DFT results

- NiVO4 (C2/m, No. 12): r²SCAN+U ΔEf -1.70 eV/atom
- CsLiSe (P4/nmm, No. 129): r²SCAN ΔEf -1.38 eV/atom
- Hg2Tl7 (C2/m, No. 12): r²SCAN+rVV10 ΔEf 0.00 eV/atom
- Pb3SnO5 (P2_1, No. 4): r²SCAN+rVV10 ΔEf -1.38 eV/atom
- Li2CdGeSe4 (Pmn2_1, No. 31): r²SCAN+rVV10 ΔEf -0.87 eV/atom
- Ba4SnS5 (R-3m, No. 166): r²SCAN+rVV10 ΔEf -2.02 eV/atom
- DyNi2As2 (I4/mmm, No. 139): GGA-PBEsol ΔEf -0.82 eV/atom
- Ti5Si3B (P63/mcm): r²SCAN ΔEf -0.83 eV/atom
- Hf2IrN2 (I4/mmm, No. 139): r²SCAN ΔEf -0.87 eV/atom
- Ag2GaTe3 (Cc): r²SCAN+rVV10 ΔEf -0.17 eV/atom
- β′-MoO3 (P2_1/c, No. 14): r²SCAN ΔEf -2.07 eV/atom [experiment: MoO3 (Pnma): formation enthalpy -180 kcal/mol]
- Au3Al(NO2)4(NO3)16 (P-1, No. 2): HSE06+D3 ΔEf -0.23 eV/atom
- CaTb2Se4 (Pnma, No. 62): r²SCAN+rVV10 ΔEf -2.24 eV/atom
- GdNi9In2 (P4/mbm, No. 127): r²SCAN ΔEf -0.21 eV/atom
- SrMg8Cd15S24 (P1, No. 1): r²SCANh ΔEf -1.17 eV/atom
- Al5C3N (P6_3mc, No. 186): r²SCANh ΔEf -0.50 eV/atom
- Li2CdSnSe4 (I-42m, No. 121): r²SCAN+rVV10 ΔEf -0.91 eV/atom
- HoPdIn (P-62m, No. 189): r²SCAN ΔEf -0.92 eV/atom
- rock-salt LaTe (Fm-3m): r²SCAN ΔEf -1.84 eV/atom [experiment: formation enthalpy -279.2 kJ/mol, or -1.447 eV/atom (298 K, Knudsen effusion mass spectrometry)]
- Tl2PbS2 (P-3m1, No. 164): r²SCAN+rVV10 ΔEf -0.52 eV/atom
- TaGa (Cmcm, No. 63): r²SCAN ΔEf -0.27 eV/atom
- Ti3C2 MXene (P6_3/mmc, No. 194): r²SCAN ΔEf -0.81 eV/atom
- ZnAl4As4Se (R3m, No. 160): r²SCAN+rVV10 ΔEf -0.65 eV/atom
- Zr2Ta3Ga2Ge2 (P2_1/c, No. 14): r²SCAN ΔEf -0.64 eV/atom